- Cd3SSeTe (P3m1), -1.5% biaxial strain in the (0001) plane: PBEsol lowest zone-center optical phonon frequency (negative if imaginary) 23.24 cm-1